Simulation summary

| Compound | Case | Theory | Remark | IR intensity per cell with the field normal to the surface [km/mol] |
|---|---|---|---|---|
| low-cristobalite SiO$_2$(101) (single-silanol coverage: 4.9 nm⁻²) | band of the umbrella of CH3 bonded to N (3 modes per cell) at the reacting site after the step O-H* + Hf(NEtMe)4 → O-Hf(NEtMe)3* + HNEtMe, 1.6 nm² supercell | r2SCAN+rVV10 | not checked against measurements; the product may have lower forms | 0.5 |
| Si(100)-(2×1):H with one H bonded to each Si of every dimer | band of the umbrella of CH3 bonded to N (4 modes per cell) at the reacting site after the step Si-H* + HfCp(NMe2)3 → Si-Hf(C5H5)(NMe2)2* + HNMe2, 1.2 nm² supercell | r2SCAN+rVV10 | not checked against measurements; this method's intensities are noisy on Si and Ge, and weak ones by twofold or more; the product may have lower forms | 1.5 |